DFT results

Within PBEsol, delta′-NbN (P63/mmc, #194) (under uniaxial strain of +2% in the [0001] direction) is found to have a lowest optical phonon frequency at Γ (imaginary shown as negative) of 178.3 cm^-1. hcp Pt (P63/mmc) was studied in GFN1-xTB (tight binding) (remark: doubtful: it relaxed to a cell whose proportions differ from the given one's by over 8%), where its lowest optical phonon frequency at Γ (imaginary shown as negative) equals 13.70 cm^-1. In5GaP6 (Pm, #6) was studied in PET-OMat-S+D3(BJ) (machine-learned potential), where its lowest optical phonon frequency at Γ (imaginary shown as negative) equals 44.82 cm^-1. PtNi2Sn (Fm-3m, #225) was studied in SevenNet-l3i5 (machine-learned potential), where its lowest optical phonon frequency at Γ (imaginary shown as negative) equals 108.3 cm^-1. c-BP (biaxial ε_∥ = +0.75%, (001) plane) was studied in PBE, where its lowest optical phonon frequency at Γ (imaginary shown as negative) equals 789.6 cm^-1 and its orientationally averaged electronic relative permittivity ε_r,∞ equals 9.166. As measured, unstrained BP (zinc-blende, F-43m) has an electronic permittivity of 8.2. SiGe7 (Pmm2) (+2.25% shear strain between [100] and [010]) was studied in LDA, where its lowest optical phonon frequency at Γ (imaginary shown as negative) equals 76.91 cm^-1. KLaTi2O6 (Amm2, #38) (under uniaxial strain of -1% in the [001] direction) was studied in PBE, where its lowest optical phonon frequency at Γ (imaginary shown as negative) equals 12.43 cm^-1, its orientationally averaged electronic relative permittivity ε_r,∞ equals 6.208 and its isotropically averaged refractive index n(λ → ∞) equals 2.492. ZnSiN2 (P3m1) (-0.5% uniaxial strain along [0001]) was studied in PBEsol, where its lowest optical phonon frequency at Γ (imaginary shown as negative) equals 161.5 cm^-1.